Calculated properties

Within r²SCAN+rVV10//rev-vdW-DF2, *Si3H8 → *SiH3SiHSiH3 + *H on NbSi2(10-12) (Si-terminated) (remark: not checked against measurements) is found to have an energy of reaction with all species adsorbed separately of -0.85 eV. F_As in zinc blende BAs (neutral, F relaxed off the site, 1e20 defects/cm³) was studied in r²SCAN + T-matrix and Boltzmann transport (remark: this method missed its lab check), where its mean phonon scattering rate at 1.5 THz due solely to defect-induced IFC changes equals 2.7 ns⁻¹, its mean phonon scattering rate at 2 THz due solely to defect-induced IFC changes equals 260 ns⁻¹, its mean phonon scattering rate at 3 THz due solely to defect-induced IFC changes equals 41 ns⁻¹, its mean phonon scattering rate at 4 THz due solely to defect-induced IFC changes equals 97 ns⁻¹, its mean phonon scattering rate at 6 THz due solely to defect-induced IFC changes equals 81 ns⁻¹ and its mean phonon scattering rate at 8 THz due solely to defect-induced IFC changes equals 83 ns⁻¹. The reaction O-H* + SiH3(NiPr2) → O-SiH2(NiPr2)* + H2 (first ligand exchange) on OH-terminated amorphous SiO2 (4.1 OH nm⁻²) (1.45 nm² cell) was studied in rev-vdW-DF2//r²SCAN+rVV10 (remark: r2SCAN+rVV10 missed its lab check on barriers; includes a rearrangement after desorption; one patch of a glass that a learned potential made), where its maximum rise in energy from any state to a later one on the full reaction and desorption profile equals 1.30 eV. Within r²SCAN+rVV10//rev-vdW-DF2, CH3NH2/ScSi(010) (Sc/Si-terminated, axis convention c < a < b) (remark: the same calculation in rev-vdW-DF2 missed its lab check; the program warned about an electronic state) is found to have an adsorbate binding energy (negative = attractive) of -1.23 eV and a formation energy (gas-phase references: CH4, NH3, H2) of -0.08 eV.